Computed values

Compound  Case  Theory  Remark  (+2/+1) charge-transition level measured from the valence-band top of bixbyite In₂O₃ [eV]
In vacancy decorated with 2 H atoms close to the a-Al₂O₃/bixbyite-In₂O₃(001) interface  3.7 Å into the bixbyite In2O3 from interface 1  r2SCAN meta-GGA  one site in one model; a metastable level in HSE06; the same calculation in HSE06 missed its lab check  0.66